Computed values

At the hybrid DFT (HSE06) level, Mg substituting for In (13-fold site) in In8GaSn6 (space group R-3) (1 in 16) shows a DOS near E$_{F}$ (about ±0.4 eV) of 0.398 states/eV per atom.
At the HSE03 level, a neutral Au vacancy defect ($\mathrm{v_{Au}}$) in Mg$_{4}$Sc$_{5}$Au (space group P4/mmm, no. 123) (40 atoms/cell) shows a DOS near E$_{F}$ (about ±0.4 eV) of 0.783 states/eV per atom.
According to rMS-RPBEl, TiPd$_{2}$ (space group I4/mmm, no. 139) has a DOS near E$_{F}$ (about ±0.4 eV) of 0.624 states/eV per atom.
At the EV93 level, a neutral Pd vacancy defect ($\mathrm{v_{Pd}}$) (next to 7 Ag, 1 Mg and 4 Pd) in MgPd$_{6}$Ag$_{5}$ (space group C2/m, no. 12) (36 atoms/cell) shows a DOS near E$_{F}$ (about ±0.4 eV) of 0.436 states/eV per atom.
At the WC level, a neutral interstitial H atom ($\mathrm{H_{i}}$) in Sr$_{3}$BiS$_{4}$ (space group I4/mmm, no. 139) (32 atoms/cell) shows a DOS near E$_{F}$ (about ±0.4 eV) of 0.133 states/eV per atom.
According to DFT (r2SCAN), Hf$_{14}$ReTe$_{10}$ (space group I4/m, no. 87) has a DOS near E$_{F}$ (about ±0.4 eV) of 0.402 states/eV per atom.
At the DFT (r2SCAN) level, a neutral Al vacancy defect ($\mathrm{v_{Al}}$) (4-fold site) in NbNi$_{2}$Al$_{3}$ (space group P4/mmm, no. 123) (24 atoms/cell) shows a DOS near E$_{F}$ (about ±0.4 eV) of 0.490 states/eV per atom.
According to r2SCAN+rVV10, Sr$_{3}$Fe$_{2}$SnO$_{9}$ (space group P$\bar{3}$, no. 147) has a DOS near E$_{F}$ (about ±0.4 eV) of 0.085 states/eV per atom, a spin polarization ratio near the Fermi energy of 81.12 % and a largest atomic spin magnetic moment of 3.366 Bohr magnetons.